compound; case; theory; remark; result
sphalerite-type Ga₀.₇₅Sc₀.₂₅N with In occupying 8.33% of the cation sublattice; stress-free, Ga₃₂Sc₁₂In₄N₄₈ SQS supercell, one configuration; r²SCAN+rVV10; -; volume per cation site 24.70 Å³
clean Mo(110); "reaction [CH3S]* + Mo(CO)6 → [CH3S]Mo(CO)5* + CO at a full inhibitor layer of methanethiol (bound by MeSH → CH3S* + ½ H2; 7.8 per nm²), 1.54 nm² supercell"; optB88-vdW//r²SCAN+rVV10; "not checked against measurements; a product has no bond to the surface, and might desorb"; "reaction energy (from the separated reactants to the adsorbed products) 0.56 eV; reaction energy (from the separated reactants to the separated products) 0.80 eV"